According to RPBE on r2SCAN geometries, dissolved Bi in nickel monoaluminide (space group No. 221) (rich limits set by the pure elements or spontaneous vacancies, ignoring other compounds) (remark: the same calculation in r2SCAN missed its lab check; this route is in doubt) has an equilibrium activation energy of diffusion by Al vacancies, from its most stable site (Ni-rich) of 2.09 eV and an equilibrium activation energy of diffusion by Al vacancies, from its most stable site (Al-rich) of 3.13 eV.
According to DFT-HSE06, S on Sb's site in free-standing monolayer antimonene (buckled honeycomb) (remark: not checked against measurements) has a formation energy when neutral (from α-S and solid Sb) of 0.46 eV and a formation energy when neutral (with Sb from the monolayer itself and the rest from the elements) of 0.52 eV.
At the HSE06 on r2SCAN geometries level, a Ga atom (bonded to 4 O; to 5 O without the defect; 2.42 Å from the defect) at an O vacancy (charge +2; the missing O was bonded to 3 In and 1 Ga; nearest metals In at 2.3 Å, Ga at 2.4 Å, In at 2.5 Å, In at 3.2 Å and Ga at 3.5 Å) in non-crystalline In-Ga oxide of metal composition In:Ga = 2:1 (remark: such values missed their lab check; a learned potential made the glass) shows a quadrupole coupling C_Q of ⁷¹Ga of 20.8 MHz.
At the rev-vdW-DF2 level, *Rh(PF3) → *Rh + *PF3 on Rh(100) (remark: the saddle is mainly another motion than the bond's breaking) shows a Rh-F distance in the transition state (breaking bond) of 2.35 Å, a magnitude of the transition state's imaginary frequency (rigid slab) of 22 cm-1, a net Bader charge on the adsorbate in the transition state of -0.03 e and a zero-point correction to the forward barrier of 0.00 eV.
According to PBEsol ΔSCF on HSE06 geometries, a Ga atom (bonded to 4 O at 1.92 to 2.09 Å and 1 Zn at 2.56 Å; 1.6 Å from the defect's centre; 5.4 Å into the amorphous InGa3Zn2O8 from the interface) at an O vacancy (charge 0; 6.5 Å into the amorphous InGa3Zn2O8 from the interface) in a stack of a-Al2O3-coated a-InGa3Zn2O8 (remark: atoms' shifts narrowly missed their lab check; one small model of the interface) has a core-level Ga 2p binding-energy shift (relative to the mean line inside the amorphous InGa3Zn2O8 without the defect) of -0.53 eV, an initial-state part of the Ga 2p shift (relative to the mean line inside the amorphous InGa3Zn2O8 without the defect) of 0.13 eV and a final-state (screening) part of the Ga 2p shift (relative to the mean line inside the amorphous InGa3Zn2O8 without the defect) of -0.66 eV.
According to harmonic transition-state theory on RPBE//rev-vdW-DF2, Al(C2H5)3* + CuI* → Al(C2H5)3I* + Cu* over the Al/Cu-terminated (101) face of theta-CuAl2 (remark: only an estimate, as no saddle converged) has a log10 of the forward rate constant in s⁻¹ (200 °C, per site at unit coverages) of -1.7, a log10 of the forward rate constant in s⁻¹ (300 °C, per site at unit coverages) of 0.6, a log10 of the forward rate constant in s⁻¹ (400 °C, per site at unit coverages) of 2.2 and a log10 of the backward rate constant in s⁻¹ (300 °C, per site at unit coverages) of 1.1.
According to r2SCAN+rVV10, a surface Si atom (bonded to H and 2 Si, and to F of the adsorbate; 0.1 Å above the adsorbate-free surface's top heavy atom) beside adsorbed atomic F on dimerized Si(100) (2×1) with a monolayer of H, one on each dimer atom (coverage 0.85 per nm²) (remark: a bond of the surface opens) has a bond length Si-H of 1.49 Å, a bond length Si-Si of 2.35 Å and a bond length Si-F (to the adsorbate) of 1.62 Å.
At the r2SCAN+rVV10 level, perovskite PbTiO3 with 4 Zr for Ti in 8 formula units (one quasi-random cell, stress-free, space group Cc) (remark: not checked against measurements) shows an effective coordination number of Ti of 4.8, a largest displacement of Ti from its ideal site of 0.31 Å, a mean bond length of Zr of 2.079 Å, a shortest bond of Zr of 2.016 Å, an effective coordination number of Zr of 5.7 and a largest displacement of Zr from its ideal site of 0.22 Å.
According to HSE06 band edges on the r2SCAN+rVV10 line-up, a (001)-oriented ferroelectric KNbO3 film (P4mm) sandwiched between short-circuited VN(001) electrodes (16 cation planes thick, ending in NbO2 below and KO above, rock-salt VN strained to fit the film, started as one domain, polarized toward the top interface, polarity named as it started) (remark: this method missed its lab check; the film split into two opposed domains, so its polarization and field are only means; carriers spilled into the film in r2SCAN+rVV10, so barriers and fields reflect a pinned band edge, not the interface; rough, as the potential in the film isn't linear) has an electron barrier (interface that the polarization points away from) of -0.11 eV, an electron barrier (interface that the polarization points toward) of -0.46 eV, a hole barrier (interface that the polarization points away from) of 2.96 eV and a hole barrier (interface that the polarization points toward) of 3.31 eV.
At the ωB97X-D3(BJ) level, the gas-phase protolysis GeH2(OH)2 + H2O → GeH(OH)3 + H2 shows an activation entropy at 298 K and 1 bar (from separated reactants, singlet path) of -150.8 J/(mol K) and a zero-point contribution to the activation enthalpy (from separated reactants, singlet path) of -2.7 kJ/mol.
At the RPBE level, a 6-atom Re cluster on θ-TaN(0001), with a full layer of NH in the places of the next N (lowest form found, unreacted with the surface) (remark: the same calculation in r2SCAN+rVV10 missed its lab check; a lower flat form between the capping groups may have been missed; rests on an intact structure that is metastable against reacting with the surface; an idealized termination) shows a binding energy per atom against isolated adatoms (positive if bound) of 1.87 eV, an energy per atom relative to the bulk metal of 2.90 eV, a binding energy per atom against free atoms (positive if bound) of 4.15 eV, an energy to split into adsorbed clusters of 4 and 2 atoms of 3.49 eV and an energy to split into adsorbed clusters of 3 and 3 atoms of 2.16 eV.
At the DFT-r2SCAN level, an O atom (bonded to 2 Ga and 1 Zn; 2.49 Å from the defect) at an O vacancy (charge +2; the missing O was bonded to 2 Ga and 1 Zn; nearest metals Ga at 2.0 Å, Zn at 2.2 Å, Ga at 2.2 Å, Ga at 2.9 Å and Ga at 2.9 Å) in amorphous multicomponent oxide with In, Ga and Zn cations in a mole ratio of 1:3:2 (remark: such values missed their lab check; a learned potential made the glass; the sign means little, as η is near 1) shows a quadrupole coupling C_Q of ¹⁷O of 5.06 MHz and a field-gradient asymmetry η of 0.92.
According to optB88-vdW//rev-vdW-DF2, the elementary step SiCl3OC(CH3)(CHC(CH3)(O))(ads) → SiCl2OC(CH3)(CHC(CH3)(O))(ads) + Cl(ads) on NiSi(010) with Ni/Si termination, indexed with axes b < a < c (remark: the same calculation in rev-vdW-DF2 missed its lab check) has an energy of the transition state relative to the gas-phase reactant of -1.80 eV.
According to r2SCAN+rVV10, OH adsorbed on bare rutile GeO2(110) (coverage 0.93 per nm², intact) (remark: not checked against measurements; a self-trapped state could be lower; the gap nearly closes, so it's sensitive to the cell and method; depends on the slab's thickness) has an adsorption energy (negative if bound) of -1.39 eV.
At the DFT-r2SCAN level, the (Si_Al–Ga_Al) defect complex in wurtzite aluminum nitride (space group No. 186) (in its lowest form at each charge) (remark: not checked against measurements) shows a relaxation volume (charge -1, Fermi level at the valence band top) of 6.2 Å³, a relaxation volume (charge -1, Fermi level at the conduction band bottom) of -0.6 Å³, a slope of the formation energy with tensile biaxial strain in the (001) plane (charge -1, Fermi level at the valence band top) of -130 meV/%, a slope of the formation energy with tensile strain under uniaxial stress along [100] (charge -1, Fermi level at the valence band top, minimum over orientations) of -50 meV/% and a slope of the formation energy with tensile strain under uniaxial stress along [100] (charge -1, Fermi level at the valence band top, maximum over orientations) of -39 meV/%.
At the DFT-r2SCAN level, Si diffusion along the (11-23)[1-100] symmetric tilt grain boundary in hcp Ru (remark: this method missed its lab check) shows a segregation energy from its most stable site in bulk Ru (negative if bound) of -1.02 eV.